DFT results

Crystal  Case  Method  Remark  C_Q(²H) [MHz]  Asymmetry parameter η of the electric field gradient tensor
amorphous InGaZnO4 of low density (5.24 g/cm³)  H atom (neighbours Ga at 1.65 Å (which has 4 O), Zn at 1.72 Å (3 O); nearest O at 2.76 and 2.77 Å) at an O vacancy holding one H (charge -1; as H on metal; the missing O was bonded to 1 In, 1 Ga and 1 Zn; nearest metals Ga at 1.7 Å, Zn at 1.9 Å, Zn at 2.9 Å, In at 3.2 Å and In at 3.6 Å)  LAK on r²SCAN geometries  such values missed their lab check, which had only other elements; a learned potential made the glass; it may ionize in a larger cell; metals trap two of the electrons, and in HSE06 such forms are almost never as stable as charge +1  0.087  0.10